{"compound": "Ti4SiBi2", "space_group": "I4/mcm, tetragonal", "method": "PBEsol", "bulk modulus B_0 [GPa]": 94}
{"compound": "Au8CuIn2", "space_group": "Immm, orthorhombic", "method": "PET-MAD-S 1.6 (machine-learned potential)", "bulk modulus B_0 [GPa]": 102}
{"compound": "Zn2Ge3O8", "space_group": "C2/m, monoclinic", "method": "MACE-MPA-0 (machine-learned potential)", "bulk modulus B_0 [GPa]": 137}
{"compound": "Be3CuS4", "space_group": "P-43m", "method": "PBEsol", "bulk modulus B_0 [GPa]": 95}